With r2SCAN+rVV10, we obtain for C₁₂H₈Cl₄N₂ [C2/c] a m*_DOS (electrons) of 8.2 m_e, a NC (300 K) of 5.9e+20 cm⁻³, an energy separation to the next conduction band of 0.00 eV, a hole effective mass of 1.8 m_e, a hole DOS effective mass of 3.4 m_e and an effective density of states in the valence band at 300 K of 1.6e+20 cm⁻³. With DFT (r2SCAN), we obtain for Cl₄H₃Rb [R3̄c] a m*_DOS (electrons) of 0.46 m_e, a NC (300 K) of 7.9e+18 cm⁻³, an energy separation to the next conduction band of 1.14 eV, a hole effective mass of 12 m_e, a hole DOS effective mass of 22 m_e and an effective density of states in the valence band at 300 K of 2.5e+21 cm⁻³. With r2SCAN+U, we obtain for Fe₅Li₇O₁₂ [C2] a m*_DOS (electrons) of 7.3 m_e, a NC (300 K) of 4.9e+20 cm⁻³, an energy separation to the next conduction band of the same spin of 0.16 eV, a hole effective mass of 6.8 m_e, a hole DOS effective mass of 8.2 m_e and an effective density of states in the valence band at 300 K of 5.9e+20 cm⁻³. Calculations on CsYP2Se7 [C2] with r2SCAN+rVV10 yield a m*_DOS (electrons) of 0.73 m_e, a NC (300 K) of 1.6e+19 cm⁻³, an energy separation to the next conduction band of 0.64 eV, a hole effective mass of 1.9 m_e, a hole DOS effective mass of 1.7 m_e and an effective density of states in the valence band at 300 K of 5.7e+19 cm⁻³. With DFT (r2SCAN), we obtain for LaLiMo₂O₈ [I4̄] a m*_DOS (electrons) of 6.4 m_e, a NC (300 K) of 4.1e+20 cm⁻³, an energy separation to the next conduction band of 0.10 eV, a hole effective mass of 3.5 m_e, a hole DOS effective mass of 7.8 m_e and an effective density of states in the valence band at 300 K of 5.5e+20 cm⁻³. Calculations on Cd₂Cs₃RbSn₂ [Pm] with DFT (r2SCAN) yield a m*_DOS (electrons) of 0.65 m_e, a NC (300 K) of 1.3e+19 cm⁻³, an energy separation to the next conduction band of 0.50 eV, a hole effective mass of 1.9 m_e, a hole DOS effective mass of 3.0 m_e and an effective density of states in the valence band at 300 K of 1.3e+20 cm⁻³. Calculations on BaCrF₆Na [P312] with r2SCAN+U yield a m*_DOS (electrons) of 9.6 m_e, a NC (300 K) of 7.4e+20 cm⁻³, an energy separation to the next conduction band of the same spin of 0.01 eV, a separation between the spin-up and spin-down conduction band minima of 0.89 eV, a hole effective mass of 40 m_e and a hole DOS effective mass of 23 m_e. With r2SCAN+rVV10, we obtain for Fr₃O₄Tc [Pmn2₁] a m*_DOS (electrons) of 0.48 m_e, a NC (300 K) of 8.3e+18 cm⁻³, an energy separation to the next conduction band of the same spin of 0.51 eV, a hole effective mass of 39 m_e, a hole DOS effective mass of 15 m_e and an effective density of states in the valence band at 300 K of 1.5e+21 cm⁻³. Calculations on BaBr₅Y [C2/c] with r2SCAN+rVV10 yield a m*_DOS (electrons) of 3.9 m_e, a NC (300 K) of 1.9e+20 cm⁻³, an energy separation to the next conduction band of 0.09 eV, a hole effective mass of 3.8 m_e, a hole DOS effective mass of 8.1 m_e and an effective density of states in the valence band at 300 K of 5.8e+20 cm⁻³. With r2SCAN+rVV10, we obtain for C₂₀H₁₇NO₈S₂ [P1] a m*_DOS (electrons) of 15 m_e, a NC (300 K) of 1.5e+21 cm⁻³, an energy separation to the next conduction band of 1.26 eV, a hole effective mass of 6.7 m_e, a hole DOS effective mass of 7.6 m_e and an effective density of states in the valence band at 300 K of 5.3e+20 cm⁻³. With r2SCAN+U, we obtain for Co₂Mn₃NiO₂₄P₆ [P1] a m*_DOS (electrons) of 2.9 m_e, a NC (300 K) of 1.2e+20 cm⁻³, an energy separation to the next conduction band of the same spin of 0.00 eV, a separation between the spin-up and spin-down conduction band minima of 0.99 eV, a hole effective mass of 20 m_e and a hole DOS effective mass of 11 m_e. With r2SCAN+rVV10, we obtain for RbK2ZnCl5 [I4/mcm] a m*_DOS (electrons) of 0.47 m_e, a NC (300 K) of 8.2e+18 cm⁻³, an energy separation to the next conduction band of 1.34 eV, a hole effective mass of 4.7 m_e, a hole DOS effective mass of 3.7 m_e and an effective density of states in the valence band at 300 K of 1.8e+20 cm⁻³. With r2SCAN+rVV10, we obtain for CuMnRb₂Se₄ [Fddd] a m*_DOS (electrons) of 1.4 m_e, a NC (300 K) of 4.1e+19 cm⁻³, an energy separation to the next conduction band of the same spin of 0.00 eV, a separation between the spin-up and spin-down conduction band minima of 1.36 eV, a hole effective mass of 1.5 m_e and a hole DOS effective mass of 3.5 m_e. Calculations on Cu₂GeSe₄Sr [Ama2] with DFT (r2SCAN) yield a m*_DOS (electrons) of 0.97 m_e, a NC (300 K) of 2.4e+19 cm⁻³, an energy separation to the next conduction band of 0.49 eV, a hole effective mass of 1.0 m_e, a hole DOS effective mass of 1.8 m_e and an effective density of states in the valence band at 300 K of 6.1e+19 cm⁻³. Calculations on Cs3NbPo4 [I-43m] with r2SCAN+rVV10 yield a m*_DOS (electrons) of 1.5 m_e, a NC (300 K) of 4.6e+19 cm⁻³, an energy separation to the next conduction band of 0.00 eV, a hole effective mass of 1.1 m_e, a hole DOS effective mass of 2.2 m_e and an effective density of states in the valence band at 300 K of 7.9e+19 cm⁻³. With r2SCAN+rVV10, we obtain for CsCeS2 [P63/mmc] a m*_DOS (electrons) of 1.0 m_e, a NC (300 K) of 2.6e+19 cm⁻³, an energy separation to the next conduction band of the same spin of 0.14 eV, a separation between the spin-up and spin-down conduction band minima of 0.14 eV, a hole effective mass of 37 m_e and a hole DOS effective mass of 20 m_e. Calculations on AsCaCuO₅ [P2₁2₁2₁] with DFT (r2SCAN) yield a m*_DOS (electrons) of 11 m_e, a NC (300 K) of 9.1e+20 cm⁻³, an energy separation to the next conduction band of 0.00 eV, a hole effective mass of 6.1 m_e, a hole DOS effective mass of 14 m_e and an effective density of states in the valence band at 300 K of 1.3e+21 cm⁻³. With r2SCAN+U, we obtain for O₈P₂SrVZn [P1̄] a m*_DOS (electrons) of 0.53 m_e, a NC (300 K) of 9.6e+18 cm⁻³, an energy separation to the next conduction band of the same spin of 1.38 eV, a hole DOS effective mass of 22 m_e, an effective density of states in the valence band at 300 K of 2.5e+21 cm⁻³ and a splitting between the top valence band and the next same-spin band of 0.09 eV. Calculations on Ca₂InIrO₆ [P2₁/c] with DFT (r2SCAN) yield a m*_DOS (electrons) of 4.6 m_e, a NC (300 K) of 2.5e+20 cm⁻³, an energy separation to the next conduction band of the same spin of 0.01 eV, a hole effective mass of 4.0 m_e, a hole DOS effective mass of 5.7 m_e and an effective density of states in the valence band at 300 K of 3.4e+20 cm⁻³. Calculations on K3LuF6 [C2/m] with DFT (r2SCAN) yield a m*_DOS (electrons) of 0.58 m_e, a NC (300 K) of 1.1e+19 cm⁻³, an energy separation to the next conduction band of 2.53 eV and an energy separation between the two highest valence bands of 0.00 eV. Calculations on Br₆InLi₃ [C2/c] with r2SCAN+rVV10 yield a m*_DOS (electrons) of 0.91 m_e, a NC (300 K) of 2.2e+19 cm⁻³, an energy separation to the next conduction band of 0.21 eV, a hole effective mass of 2.0 m_e, a hole DOS effective mass of 3.7 m_e and an effective density of states in the valence band at 300 K of 1.8e+20 cm⁻³. Calculations on Rb₂CmTe₃O₁₂ [C2/m] with DFT (r2SCAN) yield a m*_DOS (electrons) of 8.0 m_e, a NC (300 K) of 5.7e+20 cm⁻³, an energy separation to the next conduction band of the same spin of 1.34 eV, a hole effective mass of 17 m_e, a hole DOS effective mass of 11 m_e and an effective density of states in the valence band at 300 K of 9.4e+20 cm⁻³. With r2SCAN+rVV10, we obtain for Ca4GeSe5 [I4] a m*_DOS (electrons) of 1.0 m_e, a NC (300 K) of 2.6e+19 cm⁻³, an energy separation to the next conduction band of 0.46 eV, a hole effective mass of 0.82 m_e, a hole DOS effective mass of 2.6 m_e and an effective density of states in the valence band at 300 K of 1e+20 cm⁻³. With r2SCAN+rVV10, we obtain for C₁₃H₁₈N₄O₂S [P1̄] a m*_DOS (electrons) of 9.4 m_e, a NC (300 K) of 7.2e+20 cm⁻³, an energy separation to the next conduction band of 0.01 eV, a hole effective mass of 25 m_e, a hole DOS effective mass of 9.1 m_e and an effective density of states in the valence band at 300 K of 6.9e+20 cm⁻³.